{"compound": "a 5-layer stack of BN in Ab Bc Ca Ab Ca stacking", "system": "sites lettered from the bottom, anions in capitals", "method": "rev-vdW-DF2", "remark": "not checked against measurements", "mean electrostatic potential at layer 2's atoms minus layer 1's (from the bottom) [mV]": 163.0, "mean electrostatic potential at layer 3's atoms minus layer 2's (from the bottom) [mV]": 143.1, "mean electrostatic potential at layer 4's atoms minus layer 3's (from the bottom) [mV]": 134.0, "mean electrostatic potential at layer 5's atoms minus layer 4's (from the bottom) [mV]": -157.0}
{"compound": "wurtzite Al0.75Sc0.25N with Ca on 6.25% of the cation sites and compensating vacancies on 2.08% of the N sites", "system": "stress-free, one quasi-random Al33Sc12Ca3N47 cell", "method": "r²SCAN+rVV10", "remark": "this method missed its lab check", "optical permittivity perpendicular to c": 4.93, "optical permittivity along c": 5.16}
{"compound": "initially bare Ni(110), after adsorbing 8.8 H per nm²", "system": "0.68 nm² cell", "method": "r²SCAN+rVV10", "remark": "its electronic state is in doubt", "mean Bader charge (added H bonded to 3 Ni) [e]": -0.30, "mean H-Ni bond length (added H bonded to 3 Ni) [Å]": 1.693}
{"compound": "4H-SiC", "system": "Mg interstitial, 4H, q = +2, without phonon-carrier scattering, n_def = 1×10²⁰ cm⁻³", "method": "HSE06 (partly with r²SCAN force constants) + T-matrix and Boltzmann transport", "remark": "the same calculation in r2SCAN missed its lab check on dopants that give free carriers; the defect's scattering is probably a little low; from a small supercell, whose images affect the defect strongly", "lattice thermal conductivity at 300 K (perpendicular to c) [W/(m K)]": 307, "lattice thermal conductivity at 300 K (along c) [W/(m K)]": 265}
{"compound": "Ge dangling bond, two Ge and one Si backbonds, near the SiO2/Si0.25Ge0.75(001) interface with relaxed Si0.25Ge0.75", "system": "0.5 Å into the Si0.25Ge0.75 from interface 2, total charge 0, reaction: Ge• + H2O → Ge-OH + H", "method": "r²SCAN+rVV10", "remark": "one path at one site in one model; the released atom ends up bonded, not free; not checked against measurements", "energy of the initial state relative to the neutral dangling bond alone and H2O in the gas [eV]": -0.40, "energy of the transition state relative to the neutral dangling bond alone and H2O in the gas [eV]": 1.00, "energy of the final state relative to the neutral dangling bond alone and H2O in the gas [eV]": 0.17}
{"compound": "KC8", "space_group": "Fddd", "system": "relaxed using the r2SCAN functional, a the shortest axis and c the longest", "method": "r²SCAN + Boltzmann transport with a constant mean free path", "remark": "this method missed its lab check; a component's sign depends on the scattering that is assumed; so anisotropic that a polycrystal's value can lie far from the mean", "ordinary weak-field Hall coefficient at 295 K (negative if electron-like) (field along a) [×10⁻¹⁰ m³/C]": -14.2, "ordinary weak-field Hall coefficient at 295 K (negative if electron-like) (field along b) [×10⁻¹⁰ m³/C]": -3.05, "ordinary weak-field Hall coefficient at 295 K (negative if electron-like) (field along c) [×10⁻¹⁰ m³/C]": 0.134, "ordinary weak-field Hall coefficient at 295 K (negative if electron-like) (averaged over directions) [×10⁻¹⁰ m³/C]": -5.70}
{"compound": "amorphous indium zinc oxide with an atomic In:Zn ratio of 2:1", "system": "Zn atom (bonded to 4 O; 3.72 Å from the defect) at an O vacancy holding one H (charge -1; as H on metal; the missing O was bonded to 3 In and 1 Zn; nearest metals In at 1.8 Å, In at 2.0 Å, Zn at 2.1 Å, In at 3.2 Å and In at 3.4 Å)", "method": "DFT (r2SCAN)", "remark": "such values missed their lab check; a learned potential made the glass; it may ionize in a larger cell; metals trap two of the electrons, and in HSE06 such forms are almost never as stable as charge +1; includes a lasting rearrangement of the glass", "quadrupole coupling C_Q of ⁶⁷Zn [MHz]": -33.2, "field-gradient asymmetry η": 0.29}
{"compound": "missing O atom with 2 F atoms added, near the boundary of amorphous HfO2 on amorphous In2O3", "system": "in the amorphous HfO2, 5.4 Å away from interface 1", "method": "hybrid DFT (HSE06)", "remark": "one site in one model; a nearby site is lower; a lower state of another sort isn't counted; a lower structure may be missing; not checked against measurements", "binding energy (positive if bound) relative to 2 free F atoms (Fermi level at the VBM of amorphous In2O3) [eV]": 5.05, "binding energy (positive if bound) relative to 2 free F atoms (Fermi level at mid-gap of amorphous In2O3) [eV]": 7.08, "binding energy (positive if bound) relative to 2 free F atoms (Fermi level at the CBM of amorphous In2O3) [eV]": 9.12}
{"compound": "amorphous indium zinc oxide with an atomic In:Zn ratio of 1:2", "system": "O vacancy (charge +1; the missing O was bonded to 4 In; nearest metals In at 1.9 Å, In at 2.1 Å, In at 2.5 Å, Zn at 2.9 Å and In at 2.9 Å)", "method": "LAK on r²SCAN geometries", "remark": "not checked against measurements; a learned potential made the glass; it may ionize in a larger cell; this form is never the stable one in HSE06", "standard deviation of the whole ESR pattern from In, Ga and H hyperfine splittings [mT]": 215.0, "standard deviation of the whole ESR pattern from In, Ga and H hyperfine splittings (without the nucleus that adds most) [mT]": 90.2, "participation ratio of the spin (as a share of a cell of about 160 atoms)": 0.072}
{"compound": "reaction SiF2CH3* → CH3* + SiF2* on Si-terminated PtSi(011) (axes b < a < c)", "method": "r²SCAN+rVV10//rev-vdW-DF2", "remark": "the same calculation in rev-vdW-DF2 missed its lab check", "activation barrier from the adsorbed reactant [eV]": 1.28}
{"compound": "vacant O site in amorphous In–Zn oxide (In:Zn = 1:1)", "system": "mean over samples, E_F = E_CBM, vs. ½O2", "method": "HISS", "remark": "a learned potential made the glass; not checked against measurements", "lowest formation energy plus long-range migration barrier (charge +2) [eV]": 3.83}
{"compound": "vitreous MgSiO3", "system": "reaction Mg-O + HF → Mg-F + H-O of one molecule with one Mg-O bond, at one 2.02 Å bond picked for a low product, with the attacked Mg bonded to 5 O, and the leaving O to 1 Si and 2 Mg at angles of 91° and 137° to the bond, with the molecule beside it, before it reacts", "method": "r²SCAN+rVV10", "remark": "a learned potential made the glass; other bonds change too", "Bader charge of the attacked Mg [e]": 1.73, "Bader charge of the leaving O [e]": -1.63, "Bader charge of the molecule's F [e]": -0.82, "Bader charge of the transferred H [e]": 0.69}
{"compound": "pristine (100) surface of TiN", "system": "reaction Ru(tmm)(CO)3 → Ru(tmm)(CO)2* + CO* (Ru(tmm)(CO)3 = tricarbonyl(trimethylenemethane)ruthenium) at a full inhibitor layer of pyrrole (bound by pyrrole → C4H4N* + ½ H2; 3.9 per nm²), 1.78 nm² supercell, gas pressure 10 Pa", "method": "transition-state theory on rev-vdW-DF2//r²SCAN+rVV10", "remark": "not checked against measurements; from a constrained structure, not a true saddle; the inhibitors move aside, over an unknown barrier; with estimated vibrations", "log10 of the reverse rate constant in s⁻¹ (250 °C)": 6.9}
{"compound": "a (100) superlattice of rutile TiO2 and SnO2", "system": "2 and 2 cation planes in turn, stress-free, space group Pc", "method": "r²SCAN+rVV10", "remark": "not checked against measurements", "share of O in the valence band edge": 0.99, "share of Ti in the conduction band edge": 0.75, "share of O in the conduction band edge": 0.15, "share of Sn in the conduction band edge": 0.10}
{"compound": "initially bare Si(111), with adatoms and rest atoms (2×2), after adsorbing 10.4 H per nm²", "system": "1.53 nm² cell", "method": "RPBE//r²SCAN+rVV10", "remark": "a rebuilt layer, which a real surface needn't reach; r2SCAN+rVV10 missed its lab check on level shifts", "shift of the vacuum level from the unmodified surface (against the potential deep in the slab) [eV]": -0.19}
{"compound": "gaseous Ir(CO)4", "system": "name: tetracarbonyliridium", "method": "binary-encounter-Bethe (BEB) theory on Hartree-Fock orbitals with an ωB97M-V threshold", "remark": "not checked against measurements; Hartree-Fock's electronic state may differ from DFT's", "total electron-impact ionization cross section at 8 eV [Å²]": 0.109, "total electron-impact ionization cross section at 10 eV [Å²]": 0.388, "total electron-impact ionization cross section at 12 eV [Å²]": 0.816, "total electron-impact ionization cross section at 15 eV [Å²]": 1.88, "total electron-impact ionization cross section at 20 eV [Å²]": 3.89, "total electron-impact ionization cross section at 30 eV [Å²]": 8.52}
{"compound": "amorphous SiBCN containing 8 atomic percent hydrogen (modeled as Si28B24N54C8H10)", "system": "reaction B-N + HF → B-F + H-N of one molecule with one B-N bond, min. found across such bonds", "method": "r²SCAN+rVV10", "remark": "this method missed its lab check on reaction energies; the glass is a bond-switching model; this glass's gap and easiest reactions may be those of defects; the attacked bond doesn't fully break", "reaction energy (from the free gas and the empty glass, negative if favourable) [eV]": -2.73}
{"compound": "bare W(110) surface", "system": "reaction AlCl3 → AlCl2* + Cl* at a full inhibitor layer of (dimethylamino)trimethylsilane (bound by SiMe3(NMe2) → SiC5H14N* + ½ H2; 2.0 per nm²), less one molecule per cell,, in-plane cell area 1.48 nm²", "method": "r²SCAN+rVV10", "reacting Al-Cl distance at the transition state [Å]": 2.71, "reacting Al-W distance at the transition state [Å]": 2.88, "reacting Cl-W distance at the transition state [Å]": 2.65}
{"compound": "gas-phase dissociative ionization e⁻ + Mo(dmae)2 → Mo(dmae)⁺ + dmae + 2 e⁻", "system": "dmae: 2-dimethylaminoethoxo", "method": "PBE0-D3(BJ)//ωB97X-D3(BJ)", "remark": "not checked against measurements; a ground state's spin is unsure", "thermochemical threshold energy at 0 K [eV]": 10.19}
{"compound": "monoclinic ZrO2", "space_group": "P21/c", "system": "C on O's site next to interstitial H, charge 0, spin 1/2, on the O site with 3 Zr at a mean 2.09 Å, about C1 symmetry, nucleus: O with 4 Zr at 2.16 to 2.27 Å, 2.88 Å from the atom with the most spin", "method": "r²SCAN on HSE06 geometries", "remark": "this charge is never the stable one; in a test radical the isotropic part was over 25% off the all-electron value", "isotropic ¹⁷O hyperfine coupling a [MHz]": -13.9, "axial ¹⁷O hyperfine coupling b (A∥ = a + 2b) [MHz]": -4.62}
{"compound": "pristine Ru(0001)", "system": "surface Ru atom (bonded to 9 Ru, and to Mo of the adsorbate; 0.1 Å above the adsorbate-free surface's top heavy atom) beside the adsorbed product of the step MoO2Cl2 → MoOCl2* + O*, coverage 0.99 × 10¹⁴ cm⁻²", "method": "r²SCAN+rVV10", "remark": "the product may have lower forms", "shortest bond length Ru-Ru [Å]": 2.63, "longest bond length Ru-Ru [Å]": 2.83, "bond length Ru-Mo (to the adsorbate) [Å]": 2.35}
{"compound": "InP", "space_group": "F-43m", "system": "shear plane (111), shear direction [11-2], isotropic tension held at 2 GPa, remaining stresses relaxed, with the hydrostatically expanded crystal as the stress and strain reference", "method": "RPBE", "true shear stress (at 42% shear strain) [GPa]": 4.76, "true shear stress (at 45.5% shear strain) [GPa]": 4.71, "true shear stress (at 49% shear strain) [GPa]": 4.60}
{"compound": "NH2/NH-terminated amorphous Si3N4 (4.3 NH2/nm², 4.3 NH/nm²)", "system": "bis(ethylbenzene)molybdenum adsorbed, 1.16 nm² supercell, gas pressure 10 Pa", "method": "transition-state theory on r²SCAN+rVV10", "remark": "not checked against measurements; a structure isn't fully relaxed; crowded by its periodic images; one patch of a glass that a learned potential made; the slab has a lower form", "log10 of the equilibrium fractional coverage by the intact molecule, ignoring reactions (250 °C)": -5.0}
{"compound": "gas-phase reaction ZrCl3Br → ZrCl3 + Br", "method": "PBE0-D3(BJ)", "Zr-Br distance to the leaving ligand in the reactant [Å]": 2.466, "total Wiberg-Mayer bond order to the leaving ligand": 1.10, "relaxed force constant of the bond that breaks [N/m]": 212, "Bader charge on the leaving ligand in the reactant [e]": -0.55, "electronic dissociation energy to unrelaxed fragments [kJ/mol]": 447}
{"compound": "Ir_2 on clean MgO(100)", "system": "most stable isomer lying flat on the surface", "method": "r²SCAN+rVV10", "shortest Ir-Ir distance within the cluster [Å]": 2.31, "shortest distance to a surface O atom [Å]": 2.06, "net Bader charge on the cluster [e]": -0.55, "net Hirshfeld spin moment on the cluster [μB]": 3.6, "adhesion energy against the free cluster frozen in this shape (positive if bound) [eV]": 2.73}
{"compound": "pristine Ag(111)", "system": "ordered monolayer of the phosphonic acid C4H11O3P (R-PO(OH)2 → RPO3H* + ½ H2, R = butyl), 4.63 molecules per square nanometre, with 1 in the computational cell", "method": "rev-vdW-DF2", "remark": "this kind of calculation missed its lab check; such tilts were far too large", "tilt of the tails from the surface normal [degrees]": 43}
{"compound": "Co on free-standing pristine 1L h-BN under +2% biaxial strain (tensile)", "method": "r²SCAN+rVV10", "remark": "this method missed its lab check", "binding energy (at its deepest site, against the free atom, positive if bound) [eV]": 0.83, "energy relative to the free atom (at the transition state for passing through) [eV]": 4.32, "energy relative to bulk Co (at its deepest site) [eV]": 4.06, "energy relative to bulk Co (at the transition state for passing through) [eV]": 9.21}
{"compound": "dipolar dissociation (DD) channel e⁻ + CrOF3 → O⁻ + [CrF3]⁺ + e⁻ (gas phase)", "method": "B2GP-PLYP-D3(BJ)//ωB97X-D3(BJ)", "remark": "not checked against measurements; spin-contaminated", "thermochemical threshold energy at 0 K [eV]": 12.97}
{"compound": "w-AlN:B with B at 16.7% of cation sites", "system": "(0001) film, biaxial strain ε = -3%, one quasi-random cation arrangement in an Al40B8N48 cell", "method": "DFT (LDA)", "remark": "not checked against measurements", "static permittivity perpendicular to c (at fixed strain)": 8.12, "static permittivity along c (at fixed strain)": 10.46}
{"compound": "gas-phase fragmentation of IrOCl2⁺ to Cl⁺ and neutral IrOCl", "method": "ωB97M-V//ωB97X-D3(BJ)", "remark": "not checked against measurements", "dissociation energy at 0 K [eV]": 6.15}
{"compound": "bare TiSi2(001) in the C54 phase", "system": "reaction Ru(tmm)(CO)3 → Ru(tmm)(CO)2* + CO* (with further changes of bonds; Ru(tmm)(CO)3 = tricarbonyl(trimethylenemethane)ruthenium), in-plane cell area 1.57 nm²", "method": "rev-vdW-DF2//r²SCAN+rVV10", "remark": "r2SCAN+rVV10 missed its lab check on barriers; a higher saddle may lie on the way; other bonds change too; the slab has a lower form", "activation barrier (from the adsorbed state) [eV]": 0.46, "transition-state energy (relative to the separated reactants) [eV]": -2.26}
{"compound": "amorphous-phase Ga2O3", "system": "Ga atom (bonded to 4 O; 3.60 Å from the defect) at interstitial H (charge -1; as H on metal; nearest metals Ga at 1.5 Å, Ga at 3.0 Å, Ga at 3.1 Å, Ga at 3.1 Å and Ga at 3.2 Å)", "method": "DFT (r2SCAN)", "remark": "not checked against measurements; a learned potential made the glass; usually not the lowest form at this charge; without the cell's charged background, about 0.2 eV higher per unit of positive charge; with the core hole its sign may differ", "initial-state Ga 1s binding-energy shift (relative to its element's mean in the defect-free film) [eV]": -0.02, "initial-state Ga 1s binding-energy shift (relative to the same atom without the defect) [eV]": -0.28}